According to r2SCAN+rVV10, the NbIr2 (001) surface (space group P4/mcc, #124) has a work function Φ of 4.79 eV.
According to r2SCAN+rVV10, the GeNb2Te4 (001) surface (space group C2/m, #12) has a work function Φ of 4.50 eV.
At the r²SCAN level, a (101) slab of FePd (iron palladium) (space group P4/nmm, #129) shows a work function Φ of 4.36 eV.
According to r²SCAN, the MgHf6N3S6 (2-1-12) surface (space group P-31m, #162) has a work function Φ of 3.81 eV.
At the r²SCAN level, the IrCu2Zn (100) surface (space group Cmcm, #63) shows a work function Φ of 4.78 eV.
At the r²SCAN level, the (001) surface of VNi4Cu2Pb (space group I-4m2) (no spin) shows a work function Φ of 4.12 eV.
At the r²SCAN level, the YFeAl2 (170) surface (space group Cmcm, #63) shows a work function Φ of 3.22 eV.
At the r²SCAN level, the Na3PtAg2Sn3 (100) surface (space group Pnma, #62) shows a work function Φ of 3.02 eV.
At the r²SCAN level, the Zr2WRe3 (02-21) surface (space group R-3m, #166) shows a work function Φ of 4.08 eV.
At the r²SCAN level, the K3Au2In5 (021) surface (space group Ibam, #72) shows a work function Φ of 2.66 eV.
According to r²SCAN, the TiRu3O8 (010) surface (space group Immm, #71) has a work function Φ of 5.96 eV.
According to r²SCAN, the (110) surface of ZrP2 (space group I4/mcm) has a work function Φ of 5.49 eV.
At the r²SCAN level, the NaHf4GaPb2N2 (0001) surface (space group P63/mmc, #194) shows a work function Φ of 2.79 eV.
According to r²SCAN, the Li8Ti18N27 (0001) surface (space group P-31m, #162) has a work function Φ of 3.94 eV.
At the r²SCAN level, the Zr4N5H (130) surface (space group I4, #79) shows a work function Φ of 2.38 eV.
At the r²SCAN level, the Sc5O7 (101) surface (space group C2/m, #12) shows a work function Φ of 2.69 eV.
At the r²SCAN level, the (421) surface of Mo2P (space group Pnnm) shows a work function Φ of 4.53 eV.
At the r²SCAN level, the Pd2AlO6 (001) surface (space group P2/m, #10) shows a work function Φ of 7.24 eV.
At the r²SCAN level, the (110) surface of VCr2 (space group I4/mmm) shows a work function Φ of 4.56 eV.
According to r²SCAN, the Ba2Pt3Ag6Cd8 (10-11) surface (space group R-3m, #166) has a work function Φ of 3.29 eV.
At the r²SCAN level, the Al2Ti4N3 (0001) surface (space group P-3m1, #164) shows a work function Φ of 4.06 eV.
At the r2SCAN+rVV10 level, the In2ZrSe2 (01-12) surface (space group P-3m1, #164) shows a work function Φ of 4.35 eV.
According to LDA, the SrCa2CuZn2Si3 (312) surface (space group Cmcm, #63) has a work function Φ of 3.82 eV.
At the r²SCAN level, the Mn3Os2Si (010) surface (space group Immm, #71) shows a work function Φ of 4.72 eV.